Relaxed structures from a DFT study of interstitial O near the interface of amorphous HfO2 on amorphous In2O3

They can include metastable forms and reference structures, such as a clean host or a free molecule. Learned potentials proposed many of the starting structures, and made any amorphous part.

A periodic cell (Hf40In52O159, charge +2), relaxed in r2SCAN:
251
Lattice="11 0 0 0 11 0 0 0 26.2338" pbc="T T T"
O 10.89 9.51 0.017
Hf 7.733 8.133 0.223
Hf 5.667 5.45 0.341
O 9.538 7.15 0.26
O 5.823 9.449 0.296
O 10.976 4.597 0.5
O 3.951 6.396 0.507
In 9.817 0.239 0.622
O 1.069 0.863 0.565
In 1.837 5.687 0.561
O 7.731 0.893 0.744
O 2.734 3.687 0.995
O 2.757 9.734 1.089
In 4.204 8.285 1.297
In 5.738 0.344 1.402
In 0.787 2.899 1.399
O 3.805 1.296 1.604
O 6.627 7.104 1.634
O 8.702 9.36 1.663
O 9.927 1.983 1.884
In 10.791 8.359 1.887
O 1.601 7.3 2.031
In 7.954 2.861 2.052
O 5.632 4.586 2.127
In 2.142 0.184 2.449
O 6.132 2.016 2.654
In 4.218 3.085 2.712
O 1.128 4.83 2.936
O 8.307 4.687 3.115
O 0.249 10.203 3.124
O 1.414 1.992 3.301
O 4.294 7.555 3.306
In 7.519 9.187 3.318
O 5.683 10.21 3.27
In 6.564 5.939 3.435
In 10.221 5.325 3.567
O 10.099 7.432 3.694
In 2.426 6.479 3.751
In 10.335 1.414 3.899
O 8.308 1.976 4.096
O 3.572 4.555 4.213
O 7.216 7.579 4.499
O 2.757 10.603 4.484
In 6.412 0.967 4.56
O 4.386 2.038 4.655
O 10.486 3.441 4.706
In 1.63 3.64 4.684
In 4.318 9.098 4.759
O 7.966 10.396 4.946
In 0.912 9.664 5.105
O 2.33 8.066 5.282
O 6.523 5.024 5.396
In 8.408 3.616 5.475
O 1.389 5.606 5.644
In 9.059 7.556 5.558
O 10.739 0.494 5.708
In 4.896 3.743 5.813
O 9.36 5.536 5.77
In 3.254 0.925 6.116
O 5.17 10.744 6.146
O 6.768 2.434 6.199
O 1.849 2.661 6.53
O 4.774 7.919 6.502
O 10.483 8.883 6.5
In 9.03 10.537 6.671
In 2.853 6.687 6.885
In 6.192 6.391 7.034
In 10.882 5.042 7.109
O 7.776 7.885 7.178
O 4.358 5.213 7.287
O 4.263 2.372 7.44
O 9.717 3.171 7.421
In 0.335 1.57 7.53
O 1.919 10.913 7.487
In 6.042 1.358 7.793
In 5.74 9.365 7.808
O 7.433 10.766 8.076
O 1.718 5.211 8.24
O 10.143 0.054 8.413
In 2.938 3.563 8.501
O 10.436 6.749 8.459
O 2.381 8.095 8.502
O 7.401 5.203 8.589
In 0.228 9.066 8.597
O 4.708 10.962 8.928
O 6.002 7.672 9.012
In 8.359 7.165 9.083
In 8.651 3.446 9.293
O 1.502 2.116 9.375
In 2.63 0.217 9.495
O 6.629 2.446 9.507
O 2.824 7.242 9.643
O 9.477 8.869 9.8
O 10.438 4.274 9.925
In 0.746 5.878 9.947
In 5.976 4.575 10.044
In 8.628 10.823 10.022
O 4.029 4.01 10.216
O 1.211 9.922 10.314
O 9.263 1.813 10.634
In 5.559 0.887 10.74
O 3.392 8.002 10.698
O 6.655 10.076 10.804
In 5.772 8.098 11.034
In 0.286 2.752 11.1
O 7.842 7.255 11.175
O 3.574 0.877 11.283
O 7.677 4.305 11.313
O 0.405 7.169 11.516
O 1.637 4.764 11.584
O 5.479 6.021 11.572
In 9.567 8.252 11.905
In 1.756 8.76 11.945
In 3.632 5.152 12.049
O 8.918 10.282 12.133
In 8.211 2.638 12.432
O 6.606 1.289 12.454
O 1.037 1.655 12.774
O 10.183 3.65 12.816
In 7.503 5.864 12.765
In 3.107 2.014 12.942
In 0.13 5.487 13.055
O 5.751 8.674 13.075
O 4.441 3.547 13.161
In 7.002 10.342 13.161
O 9.377 6.738 13.429
O 0.118 9.024 13.353
O 3.075 8.964 13.501
In 10.105 10.791 13.76
O 9.209 1.621 14.016
O 3.807 6.047 14.046
O 7.199 3.558 14.22
O 1.463 4.051 14.265
O 6.425 6.1 14.525
O 3.664 0.908 14.577
Hf 0.132 2.627 14.574
Hf 4.537 8.004 14.669
O 8.762 9.319 14.693
O 0.687 6.448 14.834
In 2.223 10.378 14.802
Hf 5.341 4.25 14.869
O 6.874 0.335 15.118
O 0.493 0.526 15.15
Hf 10.406 7.983 15.247
Hf 2.364 5.496 15.537
Hf 7.925 2.207 15.636
O 9.675 3.609 15.661
O 6.198 8.455 15.743
O 1.18 8.837 15.741
O 3.543 3.843 15.922
O 3.844 9.701 16.058
Hf 4.902 0.578 16.21
O 9.117 6.495 16.239
O 5.873 2.576 16.251
O 3.369 7.156 16.288
Hf 7.087 6.839 16.475
Hf 8.03 10.037 16.52
O 9.137 0.784 16.558
O 0.908 2.435 16.579
O 5.694 5.306 16.721
O 9.982 9.258 16.932
Hf 9.361 4.716 17.293
Hf 0.094 0.789 17.427
O 1.728 5.046 17.391
Hf 2.312 8.523 17.371
O 8.024 3.197 17.496
O 6.239 10.723 17.49
O 3.627 1.143 17.613
Hf 2.554 3.116 17.668
O 7.712 8.35 17.747
O 1.469 10.389 17.909
Hf 6.239 3.961 18.051
O 0.683 7.467 18.083
O 7.625 5.6 18.263
O 4.389 3.414 18.561
O 10.59 4.457 18.78
O 8.488 10.341 18.821
Hf 10.005 8.614 18.894
O 10.055 1.576 19.032
O 1.478 1.678 18.953
O 3.179 9.053 19.184
Hf 6.562 9.668 19.151
Hf 2.911 0.15 19.393
Hf 1.2 5.828 19.356
O 5.807 7.843 19.383
O 2.118 3.894 19.646
O 3.132 6.285 19.552
O 9.021 7.225 19.898
O 4.957 10.731 19.917
Hf 0.218 2.942 20.143
O 6.111 4.466 20.098
Hf 7.126 6.406 20.225
O 10.514 9.952 20.283
Hf 8.933 0.597 20.434
Hf 4.079 3.663 20.538
Hf 4.009 7.673 20.513
O 7.198 1.805 20.592
O 0.452 7.475 20.577
O 3.649 1.701 20.799
O 7.188 10.244 21.067
O 0.275 4.929 21.174
O 1.931 10.753 21.221
O 9.575 2.491 21.348
O 8.425 5.138 21.28
Hf 5.626 0.779 21.548
O 5.464 6.657 21.502
Hf 0.852 9.106 21.749
Hf 7.444 3.495 21.842
Hf 9.889 6.538 21.84
O 1.079 2.48 21.999
O 3.191 4.731 21.979
O 7.794 7.589 22.006
O 2.763 8.078 22.036
O 5.367 2.85 22.158
O 9.319 0.137 22.387
O 10.01 8.53 22.636
O 4.257 10.918 22.735
Hf 2.481 1.081 22.822
Hf 8.053 9.564 22.899
Hf 1.318 4.457 23.017
O 6.452 4.799 23.191
O 0.682 6.488 23.157
Hf 10.233 1.801 23.294
Hf 6.455 6.822 23.374
O 6.784 0.34 23.523
O 8.216 2.796 23.524
Hf 4.436 4.411 23.621
O 6.163 8.852 23.645
O 0.822 0.606 23.836
O 2.998 2.835 23.814
O 1.156 9.049 23.83
O 9.262 6.273 23.898
O 4.536 6.456 23.937
O 10.772 3.667 24.037
Hf 2.614 7.318 24.005
O 2.493 5.231 24.513
Hf 5.033 10.315 24.542
Hf 10.477 7.876 24.685
O 8.6 9.025 24.806
O 3.158 0.457 24.857
O 3.518 8.918 24.945
O 9.358 1.141 25.027
Hf 7.432 1.791 25.107
In 9.427 4.771 25.364
O 6.901 6.575 25.39
O 5.014 3.876 25.501
Hf 1.768 10.149 25.53
O 5.498 1.121 25.598
O 1.266 7.337 25.598
In 3.572 2.257 25.879
O 7.828 3.645 26.213

A periodic cell (Hf40In52O159, charge +2, net moment 2 μB), relaxed in r2SCAN:
251
Lattice="11 0 0 0 11 0 0 0 26.2338" pbc="T T T"
O 10.876 9.471 0.027
Hf 7.725 8.123 0.192
Hf 5.611 5.438 0.328
O 9.523 7.141 0.282
O 5.843 9.474 0.263
O 10.975 4.546 0.495
In 1.851 5.604 0.464
In 9.783 0.194 0.585
O 1.082 0.777 0.566
O 3.907 6.393 0.562
O 7.721 0.878 0.721
O 2.712 3.632 0.99
O 2.696 9.55 1.184
In 0.767 2.795 1.293
In 4.357 8.28 1.33
In 5.754 0.343 1.389
O 3.797 1.233 1.593
O 6.526 7.193 1.651
O 8.661 9.36 1.664
O 9.914 1.928 1.847
In 10.678 8.388 1.91
In 7.957 2.866 2.031
O 5.601 4.589 2.12
O 1.476 7.188 2.051
In 2.143 0.141 2.459
O 6.129 2.017 2.634
In 4.2 3.048 2.698
O 1.144 5.059 2.903
O 8.312 4.752 2.957
O 0.236 10.194 3.136
O 1.425 2.033 3.238
O 5.654 10.186 3.243
O 4.279 7.563 3.342
In 7.482 9.154 3.328
In 6.576 5.919 3.422
In 10.181 5.356 3.563
O 10.051 7.455 3.706
In 2.501 6.484 3.808
In 10.326 1.402 3.864
O 8.304 2.026 4.078
O 3.549 4.519 4.199
In 6.406 0.962 4.548
O 7.212 7.548 4.513
O 2.725 10.608 4.494
O 4.392 2.007 4.638
O 10.499 3.459 4.561
In 1.61 3.647 4.677
In 4.303 9.104 4.807
O 7.942 10.423 4.91
In 0.893 9.681 5.15
O 2.312 8.06 5.279
O 6.562 4.971 5.375
In 8.43 3.583 5.53
In 9.044 7.526 5.602
O 10.698 0.515 5.69
O 1.38 5.572 5.668
In 4.922 3.701 5.797
O 9.405 5.505 5.759
In 3.244 0.926 6.131
O 6.775 2.369 6.207
O 5.12 10.685 6.162
O 1.829 2.675 6.516
O 4.761 7.854 6.513
O 10.429 8.902 6.494
In 8.979 10.551 6.665
In 2.884 6.618 6.858
In 6.201 6.338 7.064
In 10.884 5.048 7.201
O 4.382 5.163 7.242
O 7.759 7.82 7.204
O 4.259 2.365 7.421
O 9.695 3.147 7.352
In 0.33 1.564 7.531
O 1.878 10.937 7.464
In 6.027 1.334 7.824
In 5.636 9.313 7.907
O 7.384 10.708 8.081
O 1.799 5.278 8.271
O 2.189 8.121 8.302
O 10.099 0.069 8.4
In 2.96 3.556 8.526
O 10.442 6.768 8.489
O 7.405 5.158 8.584
In 0.131 9.09 8.626
O 3.196 8.842 8.767
O 4.689 0.006 8.94
In 8.303 7.152 9.144
O 5.997 7.615 9.08
In 8.674 3.418 9.286
O 1.518 2.099 9.359
In 2.589 0.177 9.523
O 6.642 2.389 9.537
O 10.543 4.219 9.715
O 9.412 8.883 9.793
In 0.789 5.869 9.972
In 8.552 10.816 10.029
In 6.031 4.498 10.111
O 4.044 4.096 10.193
O 1.205 9.84 10.356
O 9.299 1.792 10.609
In 5.517 0.823 10.786
O 6.573 9.989 10.837
In 0.314 2.78 11.09
In 5.619 7.963 11.138
O 7.835 4.266 11.242
O 7.887 7.255 11.223
O 3.454 7.374 11.19
O 3.53 0.915 11.296
O 0.396 7.133 11.512
O 1.624 4.687 11.58
O 5.69 5.867 11.698
In 9.61 8.266 11.903
In 1.922 8.601 11.908
In 3.636 5.372 11.978
O 8.916 10.291 12.109
O 6.634 1.24 12.439
In 8.229 2.592 12.402
O 1.018 1.665 12.788
O 10.186 3.667 12.785
In 7.621 5.811 12.766
In 3.084 2.116 12.936
O 4.377 3.669 13.126
In 0.17 5.486 13.072
O 5.77 8.629 13.161
In 7.021 10.286 13.162
O 0.159 9.029 13.318
O 9.446 6.759 13.467
O 3.089 9.055 13.551
In 10.164 10.814 13.681
O 9.219 1.62 14.007
O 7.163 3.518 14.139
O 3.939 6.081 14.16
O 1.452 4.077 14.298
O 3.648 0.99 14.579
Hf 0.117 2.647 14.575
O 6.645 6.034 14.586
Hf 4.5 8.095 14.735
O 8.767 9.355 14.67
Hf 5.343 4.32 14.813
O 0.767 6.51 14.805
In 2.212 10.445 14.795
O 6.856 0.354 15.11
O 0.47 0.553 15.16
Hf 10.43 8.008 15.205
Hf 7.906 2.237 15.603
O 9.649 3.652 15.624
Hf 2.405 5.529 15.555
O 1.173 8.885 15.742
O 6.191 8.458 15.812
O 3.545 3.858 15.926
O 3.836 9.764 16.073
Hf 4.894 0.629 16.193
O 5.869 2.62 16.238
O 9.19 6.54 16.286
O 3.336 7.21 16.346
Hf 7.112 6.839 16.458
Hf 8.026 10.078 16.493
O 9.103 0.831 16.558
O 0.868 2.46 16.593
O 5.661 5.36 16.717
O 10.004 9.368 16.909
Hf 9.375 4.734 17.282
Hf 0.062 0.785 17.407
O 1.724 5.077 17.399
Hf 2.257 8.556 17.39
O 8.013 3.236 17.465
O 6.224 10.736 17.476
O 3.625 1.179 17.619
Hf 2.54 3.133 17.652
O 7.793 8.376 17.769
O 1.481 10.432 17.905
Hf 6.216 3.991 18.008
O 0.642 7.504 18.126
O 7.624 5.616 18.248
O 4.373 3.445 18.557
O 10.586 4.461 18.792
Hf 9.899 8.627 18.82
O 8.457 10.389 18.814
O 10.047 1.573 19.035
O 1.467 1.692 18.954
Hf 6.547 9.684 19.128
O 3.155 9.056 19.208
Hf 2.899 0.169 19.375
Hf 1.191 5.838 19.369
O 5.817 7.846 19.381
O 3.134 6.265 19.594
O 2.106 3.902 19.654
O 9.049 7.186 19.904
O 4.945 10.741 19.903
Hf 0.212 2.939 20.132
O 6.115 4.467 20.087
Hf 7.133 6.4 20.205
O 10.478 9.901 20.259
Hf 8.924 0.596 20.428
Hf 4.064 3.681 20.523
Hf 4.013 7.677 20.511
O 7.19 1.795 20.597
O 0.5 7.422 20.657
O 3.647 1.712 20.792
O 7.168 10.233 21.064
O 0.262 4.911 21.2
O 1.913 10.754 21.214
O 9.567 2.485 21.346
O 8.411 5.136 21.296
Hf 5.604 0.782 21.525
O 5.471 6.648 21.513
Hf 0.836 9.099 21.732
Hf 7.438 3.486 21.829
Hf 9.891 6.528 21.837
O 1.072 2.468 22.006
O 3.18 4.719 22.007
O 7.801 7.588 22.003
O 2.784 8.072 22.058
O 5.359 2.854 22.155
O 9.318 0.117 22.378
O 10.015 8.515 22.652
O 4.252 10.915 22.733
Hf 2.458 1.051 22.821
Hf 8.047 9.549 22.882
Hf 1.306 4.436 23.018
O 6.458 4.77 23.218
O 0.659 6.453 23.222
Hf 10.231 1.782 23.276
Hf 6.472 6.792 23.366
O 6.783 0.314 23.526
O 8.215 2.781 23.513
Hf 4.444 4.374 23.614
O 6.169 8.82 23.659
O 0.806 0.582 23.825
O 3.004 2.794 23.827
O 1.164 9.019 23.837
O 9.229 6.263 23.913
O 4.55 6.416 23.971
Hf 2.631 7.298 23.999
O 10.772 3.638 24.053
O 2.486 5.204 24.534
Hf 5.037 10.3 24.522
Hf 10.482 7.845 24.684
O 8.604 9.017 24.808
O 3.139 0.386 24.884
O 9.356 1.126 25.014
O 3.542 8.876 24.963
Hf 7.427 1.769 25.08
In 9.409 4.733 25.348
O 6.885 6.553 25.417
O 4.982 3.86 25.517
O 5.485 1.118 25.578
O 1.291 7.35 25.63
Hf 1.791 10.044 25.566
In 3.571 2.206 25.865
O 7.821 3.613 26.193

A periodic cell (Hf40In52O159), relaxed in r2SCAN:
251
Lattice="11 0 0 0 11 0 0 0 26.2338" pbc="T T T"
O 10.891 9.484 0.039
O 9.506 7.108 0.23
Hf 7.739 8.125 0.225
Hf 5.561 5.508 0.317
O 5.815 9.477 0.265
O 10.953 4.587 0.532
O 3.866 6.463 0.514
In 9.812 0.222 0.595
O 1.071 0.841 0.552
O 7.731 0.854 0.717
In 1.784 5.72 0.672
O 2.717 3.699 0.977
O 2.781 9.736 1.091
In 5.73 0.361 1.381
In 0.788 2.869 1.377
In 4.262 8.315 1.375
O 3.795 1.309 1.59
O 6.519 7.192 1.632
O 8.7 9.335 1.679
O 9.925 1.956 1.851
In 7.966 2.875 2.018
In 10.792 8.433 1.971
O 5.584 4.639 2.095
O 1.578 7.365 2.085
In 2.145 0.18 2.461
O 6.128 2.051 2.594
In 4.205 3.106 2.7
O 8.313 4.766 2.916
O 1.156 4.89 2.927
O 0.246 10.25 3.191
O 5.666 10.222 3.242
O 1.424 2.012 3.278
In 7.497 9.196 3.338
In 6.585 5.94 3.41
O 4.271 7.579 3.362
In 10.206 5.304 3.506
O 10.062 7.4 3.667
In 2.392 6.539 3.82
In 10.316 1.384 3.872
O 8.292 2.037 4.047
O 3.566 4.556 4.21
In 6.411 1.004 4.532
O 7.236 7.568 4.493
O 2.771 10.65 4.468
O 4.434 2.053 4.63
O 10.482 3.425 4.608
In 1.615 3.667 4.682
In 4.305 9.127 4.81
O 7.931 10.456 4.924
O 2.317 8.123 5.322
In 0.959 9.79 5.276
O 6.583 4.999 5.362
In 8.456 3.579 5.534
In 9.095 7.504 5.554
O 10.62 0.527 5.719
O 9.429 5.488 5.738
O 1.408 5.624 5.674
In 4.917 3.777 5.796
In 3.273 0.977 6.108
O 6.806 2.398 6.2
O 5.102 10.723 6.186
O 1.832 2.681 6.522
O 4.772 7.891 6.503
O 10.441 8.89 6.488
In 8.94 10.474 6.705
In 2.873 6.724 6.942
In 6.223 6.398 7.036
In 10.909 5.056 7.172
O 7.842 7.78 7.174
O 4.403 5.242 7.258
O 1.841 10.932 7.335
O 4.301 2.421 7.389
O 9.722 3.165 7.386
In 0.31 1.551 7.519
In 6.066 1.345 7.795
In 5.369 9.336 7.998
O 7.356 10.682 8.122
O 1.803 5.215 8.257
O 10.108 0.031 8.407
In 2.957 3.51 8.525
O 10.471 6.742 8.493
O 2.194 8.063 8.494
O 7.426 5.164 8.587
In 0.184 9.012 8.613
O 4.681 0.15 8.937
O 3.271 9.006 8.865
In 8.309 7.157 9.128
O 6.027 7.635 9.059
O 1.529 2.033 9.347
In 8.701 3.435 9.301
In 2.577 0.066 9.476
O 6.669 2.403 9.523
O 10.557 4.226 9.791
O 9.435 8.858 9.785
In 0.851 5.871 9.957
In 8.561 10.793 10.005
In 6.037 4.495 10.07
O 4.059 4.03 10.201
O 1.119 9.864 10.408
O 9.306 1.775 10.618
In 5.5 0.861 10.775
O 6.506 9.986 10.863
In 0.328 2.743 11.081
In 5.586 7.943 11.116
O 7.884 7.262 11.217
O 3.507 0.838 11.305
O 7.835 4.259 11.252
O 3.464 7.307 11.267
O 0.417 7.108 11.517
O 1.643 4.652 11.585
O 5.696 5.839 11.679
In 9.631 8.249 11.88
In 1.946 8.595 11.853
In 3.65 5.316 11.983
O 8.89 10.265 12.099
O 6.622 1.245 12.433
In 8.234 2.58 12.397
In 7.62 5.819 12.744
O 1.014 1.643 12.796
O 10.193 3.641 12.804
In 3.087 2.064 12.914
In 0.179 5.464 13.05
O 4.372 3.623 13.142
In 6.98 10.269 13.117
O 5.764 8.581 13.165
O 0.151 9.013 13.325
O 9.456 6.742 13.456
O 3.076 9.031 13.542
In 10.138 10.786 13.674
O 9.209 1.594 14.007
O 7.152 3.475 14.149
O 3.962 6.04 14.181
O 1.447 4.056 14.309
O 3.634 0.963 14.582
Hf 0.113 2.624 14.567
O 6.672 5.992 14.585
Hf 4.484 8.067 14.721
O 8.76 9.319 14.677
Hf 5.343 4.291 14.815
O 0.773 6.49 14.793
In 2.192 10.418 14.777
O 6.843 0.322 15.098
O 0.453 0.526 15.158
Hf 10.432 7.984 15.194
Hf 7.895 2.207 15.602
O 9.643 3.618 15.632
Hf 2.402 5.502 15.553
O 1.17 8.864 15.746
O 6.164 8.419 15.814
O 3.543 3.832 15.935
O 3.819 9.741 16.072
Hf 4.882 0.602 16.189
O 5.861 2.588 16.247
O 9.191 6.516 16.281
O 3.324 7.187 16.345
Hf 7.109 6.815 16.45
Hf 8.024 10.05 16.485
O 9.094 0.805 16.558
O 0.87 2.43 16.592
O 5.657 5.337 16.714
O 10.005 9.356 16.913
Hf 9.367 4.712 17.278
Hf 0.055 0.76 17.404
O 1.716 5.052 17.393
Hf 2.263 8.541 17.39
O 8.003 3.213 17.467
O 6.218 10.712 17.469
O 3.619 1.153 17.621
Hf 2.536 3.111 17.653
O 7.788 8.358 17.756
O 1.472 10.412 17.916
Hf 6.211 3.972 18.01
O 0.643 7.486 18.116
O 7.619 5.599 18.244
O 4.373 3.415 18.559
O 10.581 4.446 18.784
Hf 9.912 8.616 18.826
O 8.456 10.372 18.813
O 10.045 1.564 19.027
O 1.467 1.675 18.96
Hf 6.546 9.673 19.128
O 3.16 9.049 19.21
Hf 2.897 0.154 19.385
Hf 1.186 5.827 19.366
O 5.809 7.839 19.378
O 2.107 3.891 19.644
O 3.122 6.276 19.572
O 9.036 7.183 19.893
O 4.95 10.735 19.906
Hf 0.214 2.93 20.132
O 6.105 4.461 20.082
Hf 7.124 6.395 20.207
O 10.479 9.901 20.256
Hf 8.926 0.587 20.426
Hf 4.069 3.656 20.528
Hf 4.004 7.666 20.523
O 7.191 1.789 20.587
O 0.483 7.426 20.636
O 3.633 1.695 20.803
O 7.175 10.229 21.059
O 0.264 4.909 21.182
O 1.907 10.741 21.219
O 9.57 2.479 21.336
O 8.41 5.127 21.28
Hf 5.618 0.765 21.543
O 5.467 6.648 21.512
Hf 0.837 9.086 21.742
Hf 7.433 3.48 21.825
Hf 9.883 6.524 21.834
O 1.067 2.467 22.003
O 3.184 4.72 21.974
O 7.793 7.589 21.988
O 5.362 2.838 22.145
O 2.766 8.052 22.06
O 9.322 0.118 22.375
O 10.004 8.516 22.641
O 4.248 10.902 22.724
Hf 2.473 1.062 22.817
Hf 8.045 9.552 22.888
Hf 1.307 4.445 23.024
O 6.452 4.774 23.192
O 0.64 6.455 23.201
Hf 10.23 1.792 23.279
Hf 6.489 6.794 23.376
O 6.776 0.312 23.505
O 8.209 2.756 23.491
Hf 4.428 4.403 23.612
O 6.163 8.826 23.644
O 0.817 0.588 23.831
O 2.996 2.818 23.809
O 1.145 9.021 23.84
O 9.202 6.266 23.882
O 10.759 3.654 24.05
O 4.564 6.437 23.98
Hf 2.615 7.295 24.032
O 2.504 5.216 24.488
Hf 5.032 10.297 24.538
Hf 10.469 7.852 24.689
O 8.592 9.022 24.808
O 3.154 0.443 24.854
O 3.512 8.913 24.929
O 9.36 1.109 25
Hf 7.437 1.773 25.092
In 9.418 4.789 25.378
O 6.89 6.561 25.412
O 4.991 3.892 25.504
Hf 1.777 10.127 25.537
O 5.493 1.133 25.569
O 1.253 7.307 25.613
In 3.566 2.256 25.87
O 7.862 3.585 26.166

A periodic cell (Hf40In52O159, charge +2), relaxed in r2SCAN:
251
Lattice="11 0 0 0 11 0 0 0 26.2338" pbc="T T T"
O 10.892 9.495 0.018
Hf 7.73 8.135 0.216
Hf 5.584 5.478 0.318
O 9.53 7.15 0.275
O 5.833 9.468 0.275
O 10.967 4.58 0.482
O 3.891 6.437 0.528
In 9.826 0.226 0.622
O 1.074 0.841 0.566
In 1.805 5.691 0.591
O 7.734 0.871 0.746
O 2.724 3.683 0.995
O 2.782 9.701 1.107
In 5.731 0.352 1.388
In 0.78 2.886 1.392
In 4.282 8.295 1.367
O 3.793 1.288 1.599
O 6.527 7.188 1.65
O 8.683 9.341 1.675
O 9.921 1.974 1.88
In 10.749 8.349 1.892
In 7.949 2.854 2.034
O 5.597 4.606 2.1
O 1.54 7.285 2.065
In 2.137 0.163 2.448
O 6.117 2.026 2.642
In 4.202 3.081 2.702
O 1.093 4.809 2.931
O 8.283 4.697 3.074
O 0.219 10.203 3.107
O 5.627 10.192 3.246
O 1.398 1.971 3.292
In 7.461 9.17 3.307
In 6.533 5.932 3.423
O 4.255 7.533 3.365
In 10.192 5.322 3.573
O 10.09 7.438 3.726
In 2.384 6.466 3.77
In 10.315 1.406 3.894
O 8.283 1.975 4.086
O 3.546 4.53 4.209
In 6.375 0.959 4.549
O 7.182 7.564 4.497
O 2.703 10.578 4.505
O 4.367 2.005 4.652
O 10.462 3.425 4.716
In 1.607 3.612 4.671
In 4.265 9.075 4.807
O 7.909 10.397 4.93
In 0.847 9.626 5.076
O 2.275 8.046 5.32
O 6.483 5.008 5.389
In 8.369 3.602 5.469
O 1.36 5.574 5.637
In 9.025 7.549 5.568
O 10.712 0.486 5.706
O 9.315 5.52 5.724
In 4.864 3.72 5.808
In 3.219 0.893 6.128
O 6.742 2.408 6.199
O 5.109 10.694 6.157
O 1.841 2.608 6.5
O 10.434 8.902 6.515
O 4.69 7.895 6.574
In 8.983 10.55 6.653
In 2.794 6.654 6.914
In 6.155 6.379 7.038
In 10.832 5.017 7.077
O 7.723 7.883 7.155
O 4.324 5.189 7.293
O 4.237 2.349 7.439
O 9.69 3.171 7.427
In 0.309 1.596 7.523
O 1.865 10.871 7.564
In 6.032 1.374 7.828
In 5.704 9.365 7.839
O 7.403 10.761 8.07
O 1.689 5.163 8.223
O 10.083 0.128 8.402
O 10.346 6.643 8.405
In 2.949 3.563 8.516
O 7.379 5.201 8.584
In 0.265 9.262 8.575
O 2.05 7.841 8.669
O 4.713 0.003 8.966
O 6.035 7.679 9.033
In 8.354 7.18 9.057
O 3.195 8.531 9.249
In 8.65 3.467 9.314
O 1.494 2.14 9.368
In 2.643 0.274 9.547
O 6.629 2.461 9.532
O 9.516 8.882 9.746
In 0.723 5.911 9.889
O 10.426 4.286 9.975
In 8.612 10.833 10.022
In 5.986 4.602 10.063
O 4.043 4.03 10.214
O 1.183 10.028 10.379
O 9.257 1.825 10.648
O 3.431 8.023 10.573
In 5.563 0.922 10.796
O 6.658 10.102 10.814
In 5.784 8.126 11.047
In 0.281 2.751 11.104
O 7.868 7.285 11.164
O 3.577 0.949 11.325
O 7.676 4.328 11.34
O 1.646 4.782 11.548
O 0.45 7.18 11.481
O 5.475 6.055 11.583
In 9.619 8.262 11.86
In 1.812 8.765 11.896
In 3.638 5.146 12.048
O 8.955 10.277 12.105
O 6.652 1.283 12.486
In 8.229 2.659 12.455
O 1.004 1.619 12.77
O 10.199 3.655 12.841
In 7.517 5.913 12.763
In 3.065 2.057 13.006
In 0.159 5.487 13.019
O 5.792 8.676 13.09
O 4.468 3.542 13.154
In 7.061 10.332 13.179
O 0.167 9.021 13.332
O 9.414 6.76 13.405
O 3.103 8.916 13.485
In 10.173 10.805 13.702
O 9.229 1.606 14.024
O 3.817 6.033 14.043
O 7.222 3.546 14.247
O 1.527 3.994 14.227
O 6.428 6.099 14.521
O 3.662 0.889 14.583
Hf 0.143 2.618 14.583
Hf 4.572 7.982 14.668
O 8.794 9.341 14.665
O 0.691 6.398 14.828
In 2.24 10.335 14.784
Hf 5.366 4.233 14.868
O 6.892 0.322 15.131
O 0.521 0.51 15.153
Hf 10.418 7.967 15.213
Hf 2.383 5.473 15.53
Hf 7.944 2.18 15.649
O 9.696 3.592 15.674
O 6.238 8.444 15.741
O 1.196 8.798 15.731
O 3.565 3.822 15.919
O 3.867 9.672 16.043
Hf 4.918 0.557 16.208
O 9.123 6.473 16.221
O 5.889 2.554 16.261
O 3.391 7.13 16.287
Hf 7.106 6.82 16.484
Hf 8.051 10.011 16.513
O 9.159 0.759 16.568
O 0.928 2.428 16.579
O 5.717 5.285 16.719
O 9.984 9.198 16.916
Hf 9.375 4.703 17.297
Hf 0.119 0.776 17.42
O 1.754 5.029 17.39
Hf 2.328 8.496 17.367
O 8.045 3.177 17.505
O 6.253 10.697 17.489
O 3.644 1.117 17.615
Hf 2.575 3.098 17.668
O 7.72 8.325 17.758
O 1.481 10.362 17.901
Hf 6.257 3.94 18.053
O 0.706 7.446 18.095
O 7.642 5.581 18.269
O 4.407 3.394 18.562
O 10.61 4.44 18.778
O 8.507 10.314 18.815
O 1.496 1.655 18.948
Hf 10.018 8.588 18.891
O 10.075 1.553 19.03
Hf 6.577 9.641 19.147
O 3.189 9.021 19.185
Hf 2.925 0.122 19.391
Hf 1.22 5.807 19.362
O 5.818 7.818 19.397
O 2.133 3.87 19.645
O 3.155 6.253 19.57
O 9.04 7.2 19.9
O 4.967 10.701 19.916
Hf 0.233 2.919 20.14
O 6.124 4.449 20.102
Hf 7.137 6.386 20.234
O 10.528 9.925 20.282
Hf 8.947 0.573 20.425
Hf 4.091 3.643 20.538
Hf 4.023 7.649 20.527
O 7.209 1.781 20.585
O 0.47 7.45 20.589
O 3.664 1.678 20.792
O 7.2 10.221 21.06
O 0.29 4.909 21.175
O 1.946 10.725 21.219
O 9.587 2.469 21.341
O 8.437 5.116 21.287
Hf 5.634 0.756 21.542
O 5.476 6.633 21.527
Hf 7.456 3.469 21.837
Hf 9.901 6.518 21.842
Hf 0.863 9.084 21.756
O 1.092 2.456 21.995
O 3.204 4.71 21.982
O 7.805 7.569 22.003
O 2.774 8.043 22.052
O 5.378 2.829 22.154
O 9.326 0.113 22.379
O 10.017 8.51 22.642
O 4.266 10.901 22.732
Hf 2.489 1.055 22.822
Hf 8.056 9.545 22.893
Hf 1.327 4.436 23.02
O 6.47 4.767 23.201
O 0.668 6.459 23.177
Hf 10.243 1.772 23.287
Hf 6.492 6.788 23.39
O 6.791 0.309 23.514
O 8.227 2.764 23.515
Hf 4.448 4.387 23.617
O 6.173 8.819 23.651
O 0.829 0.576 23.825
O 3.005 2.812 23.814
O 1.163 9.02 23.837
O 9.235 6.261 23.902
O 10.777 3.64 24.028
O 4.572 6.421 23.991
Hf 2.629 7.293 24.024
O 2.501 5.212 24.508
Hf 5.041 10.294 24.539
Hf 10.478 7.858 24.69
O 8.6 9.011 24.808
O 3.159 0.431 24.863
O 3.529 8.902 24.934
O 9.369 1.106 25.019
Hf 7.444 1.762 25.1
In 9.42 4.735 25.341
O 6.909 6.548 25.425
O 4.994 3.872 25.511
Hf 1.787 10.109 25.544
O 5.499 1.12 25.582
O 1.268 7.328 25.606
In 3.561 2.242 25.876
O 7.852 3.589 26.191
